First-principles data

Within PET-OMat-S (machine-learned potential), rhombohedral AuCuLi4Sb2 in R3m, #160 (+1% (0001) biaxial strain) (remark: without LO-TO splitting) is found to have a maximum zone-center phonon frequency (no LO-TO splitting) of 361 1/cm.
tetragonal Cu2HfHgS4 in I-42m, #121 was studied in PBEsol (remark: without LO-TO splitting), where its maximum zone-center phonon frequency (no LO-TO splitting) equals 371 1/cm.